First-principles data

Calculations on MgHg5Se4Te2 in P3m1, #156 ((0001) biaxial strain, ε = -1%) with DFT (PBEsol) yield a cell volume per atom of 30.0 Å³ per atom.